Calculated properties

| crystal | space group | theory | result |
|---|---|---|---|
| TbRhZn | Pnma, #62 | DFT-r2SCAN | field gradient Vzz (Rh) -8.04 ×10²¹ V/m²; field gradient's asymmetry (Rh) 0.77; field gradient Vzz (Zn) -2.35 ×10²¹ V/m²; field gradient's asymmetry (Zn) 0.37; quadrupole coupling size (Zn) 6.94 MHz; highest NQR line (Zn) 2.03 MHz |
| Ca4CuGa3 | Pmm2, #25 | DFT-r2SCAN | states at the Fermi level per eV per atom of its element (Ca 3d) 0.41; states at the Fermi level per eV per atom of its element (Cu 3d) 0.097; states at the Fermi level per eV per atom of its element (Ga 4s) 0.021; states at the Fermi level per eV per atom of its element (Ga 4p) 0.66 |